DFT results

Within rev-vdW-DF2, SiH2Cl2 adsorbed on bare TiN(111), ending in Ti (coverage 1.08 per nm², reacted: split into SiH2 (on Ti) and 2 × Cl (on Ti), 2 Si-Cl bonds opened) (remark: the same calculation in r2SCAN+rVV10 missed its lab check; other products may be lower) is found to have a ΔE_ads, reactive, from the gas phase (exothermic < 0) of -6.59 eV. Within HSE06-D3//r2SCAN+rVV10, N2O adsorbed on clean Ge(100)-(2×2), primitive cell, buckled dimers (coverage 0.78 per nm², reacted: split into N2 (unbound) and O (on Ge), 1 N-O bond opened) (remark: the same calculation in r2SCAN+rVV10 missed its lab check; other products may be lower) is found to have a ΔE_ads, reactive, from the gas phase (exothermic < 0) of -3.06 eV. Ta(NtBu)(NEt2)3 adsorbed on amorphous HfO2 with 6.7 OH per nm² (coverage 0.42 per nm², reacted: TaC16H40N4 (with H from the surface, on O)) was studied in HSE06-D3//r2SCAN+rVV10 (remark: not checked against measurements; one small patch, and a learned potential made the glass; other products may be lower), where its ΔE_ads, reactive, from the gas phase (exothermic < 0) equals -2.03 eV. Within ωB97M-V//r2SCAN+rVV10, SiCl4 adsorbed on bare Si(111), with adatoms and rest atoms (2×2) (coverage 0.65 per nm², reacted: split into SiCl3 (on Si) and Cl (on Si), 1 Si-Cl bond opened) (remark: the same calculation in r2SCAN+rVV10 missed its lab check; other products may be lower) is found to have a ΔE_ads, reactive, from the gas phase (exothermic < 0) of -2.65 eV. Within rev-vdW-DF2//r2SCAN+rVV10, InMe3 adsorbed on fluorinated rutile TiO2(110), with 5.2 terminal F and 5.2 bridging F per nm² (coverage 0.87 per nm², reacted: split into InCH3 (on F and O) and C2H6 (unbound), 2 In-C bonds opened and 1 C-C bond formed) (remark: not checked against measurements; depends on the slab's thickness; the surface is metastable, as it has a lower form; other products may be lower) is found to have a ΔE_ads, reactive, from the gas phase (exothermic < 0) of -3.18 eV. W(NtBu)2(NMe2)2 adsorbed on bare cubic TaN(100), distorted (coverage 0.65 per nm², reacted: split into WC10H24N3 (on N and Ta) and C2H6N (on Ta), 1 W-N bond opened) was studied in r2SCAN+rVV10 (remark: this method missed its lab check; the thin slab distorts; the surface is metastable, as it has a lower form; other products may be lower), where its ΔE_ads, reactive, from the gas phase (exothermic < 0) equals -5.26 eV. Within rev-vdW-DF2//r2SCAN+rVV10, NF3 on CH3-passivated amorphous SiO2 with 4.1 Si-bound CH3 groups per square nanometre (coverage 0.69 per nm², reacted: split into CH3NF2 (with CH3 from the surface, unbound) and F (on Si), 1 F-N bond opened) (remark: not checked against measurements; one small patch, and a learned potential made the glass; other products may be lower) is found to have a ΔE_ads, reactive, from the gas phase (exothermic < 0) of -3.26 eV. Within RPBE-D3//r2SCAN+rVV10, MoCl5 on hydroxylated α-Al2O3(0001) with 15.3 bridging OH per nm² (coverage 0.73 per nm², reacted: MoOHCl5 (with OH from the surface, unbound)) (remark: not checked against measurements; other products may be lower) is found to have a ΔE_ads, reactive, from the gas phase (exothermic < 0) of -1.24 eV. CH2 adsorbed on bare Rh(111) (coverage 1.01 per nm², reacted: split into CH (on Rh) and H (on Rh), 1 C-H bond opened) was studied in r2SCAN+rVV10 (remark: this method missed its lab check; other products may be lower), where its ΔE_ads, reactive, from the gas phase (exothermic < 0) equals -4.86 eV. trimethyl(pyrrolidino)silane adsorbed on bare RuO2(110) (coverage 0.85 per nm², reacted: its Si on 1 O, rearranged, and in the adsorbate 1 Si-C bond opened and 1 C-N bond formed) was studied in rev-vdW-DF2 (remark: the same calculation in r2SCAN+rVV10 missed its lab check; other products may be lower), where its ΔE_ads, reactive, from the gas phase (exothermic < 0) equals -2.60 eV. HI adsorbed on Ru(0001)-(2×2)-O with 0.25 ML O in hcp hollows (coverage 0.99 per nm², reacted: split into I (on Ru) and H (on Ru), 1 I-H bond opened) was studied in r2SCAN+rVV10 (remark: not checked against measurements; other products may be lower), where its ΔE_ads, reactive, from the gas phase (exothermic < 0) equals -2.41 eV. H2 adsorbed on bare Ir(111) (coverage 0.98 per nm², reacted: split into 2 × H (on Ir), 1 H-H bond opened) was studied in vdW-DF2 (remark: the same calculation in r2SCAN+rVV10 missed its lab check; other products may be lower), where its ΔE_ads, reactive, from the gas phase (exothermic < 0) equals -0.14 eV. MoCl5 adsorbed at the bare (-111) face of monoclinic ZrO2 (coverage 0.75 per nm², reacted: split into MoCl4 (on O and Zr) and Cl (on Zr), 1 Mo-Cl bond opened) was studied in rev-vdW-DF2//r2SCAN+rVV10 (remark: not checked against measurements; other products may be lower), where its ΔE_ads, reactive, from the gas phase (exothermic < 0) equals -3.20 eV. MeSH adsorbed on bare RuAl(110) (coverage 1.00 per nm², reacted: split into CH3S (on Ru) and H (on Ru), 1 S-H bond opened) was studied in RPBE (remark: the same calculation in r2SCAN+rVV10 missed its lab check; other products may be lower), where its ΔE_ads, reactive, from the gas phase (exothermic < 0) equals -2.00 eV. Within rev-vdW-DF2//r2SCAN+rVV10, AlCl3 adsorbed on fluorinated wurtzite ZnO(0001), with 5.6 bridging F per nm² (coverage 0.92 per nm², reacted: split into AlCl2 (on F and Zn) and Cl (on Zn), 1 Al-Cl bond opened) (remark: not checked against measurements; the slab has an unscreened polarization field; counts from the monomer, though the vapour can be largely dimers; other products may be lower) is found to have a ΔE_ads, reactive, from the gas phase (exothermic < 0) of -3.73 eV. Within r2SCAN+rVV10, BCl3 adsorbed on bare GaN(10-10) (coverage 1.01 per nm², reacted: split into BCl2 (on N) and Cl (on Ga), 1 B-Cl bond opened) (remark: not checked against measurements; other products may be lower) is found to have a ΔE_ads, reactive, from the gas phase (exothermic < 0) of -3.29 eV. CF2/Al(111), clean surface (coverage 0.91 per nm², reacted: split into CF (on Al) and F (on Al), 1 C-F bond opened) was studied in rev-vdW-DF2 (remark: the same calculation in r2SCAN+rVV10 missed its lab check; other products may be lower), where its ΔE_ads, reactive, from the gas phase (exothermic < 0) equals -3.67 eV. In(NMe2)3 adsorbed on hydroxylated β-Ga2O3(010), with 5.8 terminal OH and 5.8 bridging OH per nm² (coverage 0.73 per nm², reacted: InC6H20N3 (with H2 from the surface, on O)) was studied in rev-vdW-DF2//r2SCAN+rVV10 (remark: not checked against measurements; counts from the monomer, though the vapour can be largely dimers; other products may be lower), where its ΔE_ads, reactive, from the gas phase (exothermic < 0) equals -3.17 eV. Within RPBE-D3//r2SCAN+rVV10, atomic Cl adsorbed on 4H-SiC(0001), with one H on each top Si atom (coverage 1.02 per nm², reacted: HCl (with H from the surface, unbound)) (remark: not checked against measurements; other products may be lower) is found to have a ΔE_ads, reactive, from the gas phase (exothermic < 0) of -0.89 eV. Within ωB97M-V//r2SCAN+rVV10, AlMe2Cl adsorbed on Si0.5Ge0.5(100)-(2×1), with one Cl on each dimer atom (coverage 0.82 per nm², reacted: split into AlCH3Cl2 (with Cl from the surface, on Cl) and CH3 (on Si), 1 Al-C bond opened) (remark: not checked against measurements; one random arrangement of the alloy; counts from the monomer, though the vapour can be largely dimers; other products may be lower) is found to have a ΔE_ads, reactive, from the gas phase (exothermic < 0) of -1.60 eV.